Computed values

formula	space group	functional	remark	energy of mixing from Ru2CoPtSi8 and Mo2CoPtSi8 in the P2/m structure [meV/atom]
MoRuCoPtSi$_{8}$	No. 10	WC	doubtful: it includes the strain energy of another functional's geometry	24.14